Calculated properties

## MnFe2As [Fm-3m, #225]
PBE results
density: 8.67 g cm⁻³
energy relative to competing phases: 106 meV/atom
E_coh per atom: 4.20 eV atom⁻¹
electronic density of states at the Fermi level N(EF): 0.87 per eV per atom